germanium, As in an interstitial position (Asᵢ), q = -1, no scattering by free electrons or holes by PBEsol (partly with r²SCAN force constants) + T-matrix and Boltzmann transport (remark: the same calculation in r2SCAN missed its lab check on dopants that give free carriers; from a small supercell, whose images affect the defect strongly; the host's gap nearly or wholly closes in this functional) → defect concentration at which κ_latt(300 K) is 10% below its defect-free value 4.7e+18 per cm³, defect concentration at which κ_latt(300 K) is 50% below its defect-free value 8.8e+19 per cm³
Cu in Fm-3m, cleavage through a sheet of Ca on Cu sites in the (111) plane, 4.52 Ca per nm² or 1 per 4 primitive cells of the plane, neutral cell, cut between atomic planes 2.06 Å apart by PBEsol on rescaled r²SCAN geometries (remark: the same calculation in r2SCAN missed its lab check) → change in relaxed cleavage energy per calcium atom (energy of segregation from the crystal to the cleaved surface, negative means embrittlement) -2.61 eV, relaxed (W_sep − W_sep,pure)/W_sep,pure -57.8 %
pair of neutral Ti and Pt atoms in vacuum, ΔE = E_pair − ΣE_atom, lowest electronic state identified by scalar-relativistic LDA (remark: not checked against measurements; lacks spin-orbit coupling, which matters here) → two-body interaction energy at 1.6 Å separation -0.242 eV, two-body interaction energy at 1.8 Å separation -5.100 eV, two-body interaction energy at 2 Å separation -6.490 eV
zero-bias junction of FE HfO₂(001) (Pca2_1) with Ti-terminated TiN(111) on both sides, monodomain film of 8 cation layers, rocksalt TiN electrodes strained to the film lattice, sharp interfaces, P relative to cubic fluorite by PBEsol with a finer k-mesh on r²SCAN+rVV10 geometries (remark: the same calculation in HSE06 missed its lab check) → conduction-band offset from the electrode Fermi level (P away from the interface) 1.02 eV, EC − EF at the interface that the polarisation points towards 1.03 eV, Φp (P pointing away from the interface) 3.38 eV, EF − EV at the interface that the polarisation points towards 3.37 eV
β-Si₃N₄(0001) surface with 6.0 NH₂ groups and 6.0 NH groups per nm², etch step (*N)2(*NH)ZrF + HF(g) + H2O(g) → (*N)2ZrF2···*NH2 + H2O(g) (HF adding across the Zr-N back bond (to *NH), with H2O as the proton's relay; Zr in place of the reacting Si atom; the site also has a dative bond to *NH), 1.50 nm² surface cell by r²SCAN+rVV10 → Δμ per cell along the outward normal (final minus initial surface, any gaseous product removed) -0.16 e Å
TS of the protolysis TiBr₄(g) + HCl(g) → TiBr₃Cl(g) + HBr(g), singlet pathway by ωB97X-D3(BJ) → magnitude of the imaginary vibrational frequency 479 1/cm, Hirshfeld group charge Q of the atoms originating from the first reactant -0.04 e
ScF₃(100) (6-fold coordinated site), reaction Sc(acac)2* + F* + Sn(acac)2(g) → Sc(acac)3* + SnF(acac)(g) at a top Sc atom (originally bonded to 6 F), 1.62 nm² surface cell by r²SCAN+rVV10 (remark: not checked against measurements; a state may be metastable; crowded by its periodic images) → reaction energy of the ligand uptake step 0.82 eV
model native oxide of Cu: Cu₂O(100), bridging OH coverage 5.6 per nm², reaction O-[C4H12NSi]* + Hf(NMe2)4 → O-Hf(NMe2)3* + [C4H12NSi]NMe2 (Hf(NMe2)4 = tetrakis(dimethylamido)hafnium) at a full inhibitor layer of bis(dimethylamino)dimethylsilane (bound by SiMe2(NMe2)2 + H* → SiC4H12N* + C2H7N; 1.4 per nm²), less one molecule per cell,, cell footprint 1.43 nm², gas pressure set to 10 Pa by transition-state theory on optB88-vdW//r²SCAN+rVV10 (remark: not checked against measurements; with estimated vibrations) → log10 of the first-order rate constant for reaction of the adsorbed species, in s⁻¹, at 250 °C -5.7
In-Ga-Zn oxide (amorphous, 10:1:1 metal atomic ratio), O atom (neighbours Zn at 2.01 Å (which has 5 O), In at 2.12 Å (5 O), In at 2.19 Å (6 O), In at 2.24 Å (6 O); 2.55 Å from the defect) at an O vacancy holding one H (charge +1; as H on metal; the missing O was bonded to 4 In; nearest metals In at 2.0 Å, In at 2.3 Å, In at 2.6 Å, In at 2.7 Å and Ga at 3.4 Å) by HSE06 on r²SCAN geometries (remark: such values missed their lab check; a learned potential made the glass) → ¹⁷O quadrupole coupling C_Q (eQV_zz/h) -1.54 MHz, EFG tensor asymmetry 0.54
In-Ga-Zn oxide (amorphous, 2:1:1 metal atomic ratio), O atom (bonded to 1 In, 1 Ga and 2 Zn; 2.96 Å from the defect) at an O vacancy holding one H (charge +1; as H on metal; the missing O was bonded to 1 In, 1 Ga and 1 Zn; nearest metals Zn at 1.7 Å, In at 2.1 Å, Ga at 2.5 Å, Ga at 3.0 Å and Zn at 3.6 Å) by HSE06 on r²SCAN geometries (remark: such values missed their lab check; a learned potential made the glass; includes a lasting rearrangement of the glass) → ¹⁷O quadrupole coupling C_Q (eQV_zz/h) -2.28 MHz
carbon-doped oxide (SiCOH) with one CH3 for every three Si (amorphous Si₃₀C₁₀O₅₅H₃₀ model), one CO2 molecule, at the minimum-energy site of one simulation cell, centre 2.87 Å from the closest atom of the guest-free glass, closest contact O···H = 2.83 Å by r²SCAN+rVV10 (remark: not checked against measurements; the glass is a bond-switching model) → incorporation energy E_inc (free-gas reference, negative means bound) -0.43 eV, ΔZPE of dissolution 0.02 eV
the gas-phase dissociative electron attachment e⁻ + AgCl(NH3) → Ag(NH3) + Cl⁻ by PBE0-D3(BJ)//ωB97X-D3(BJ) (remark: not checked against measurements) → thermochemical onset at 0 K 0.60 eV